Computed values

According to r2SCAN with HSE06's shift, amorphous As-Te-Sn (35 at.% Te and 15 at.% Sn, balance As) (remark: a learned potential made the glass; this method failed a lab check: Tauc gap, between like materials) has a calculated Tauc gap of 0.457 eV.
At the r2SCAN with HSE06's shift level, amorphous Ge13Se50Te37 (remark: a learned potential made the glass; this method failed a lab check: Tauc gap, between like materials) shows a calculated Tauc gap of 0.880 eV.
At the r2SCAN with HSE06's shift level, amorphous (Ti0.91Te0.09)O2 (remark: a learned potential made the glass) shows a calculated Tauc gap of 3.73 eV and a refractive index at 633 nm of 2.423.
According to r2SCAN, amorphous Ni5TaB4 (remark: a learned potential made the glass) has a density of 9.166 g/cm³, a mean coordination of 11.2, a mean bond length of 2.341 Å and a formation energy of -0.210 eV/atom.